Calculated properties

| Compound | System | Functional | d_min(Pb–O_ligand) [Å] | Longest Pb–O ligand donor-atom distance [Å] | Shortest Pb–O(aqua) bond length [Å] | Longest Pb–OH2 bond length [Å] |
|---|---|---|---|---|---|---|
| [Pb(H₃SiO₄)₂(H₂O)₂]⁰(aq) | distorted seesaw, singlet, ligand bound by 2 O, protonated at O ×6; ligand, in any protonation state: silicate | B3LYP-D4/C-PCM with no outer waters | 2.261 | 2.306 | 2.632 | 2.826 |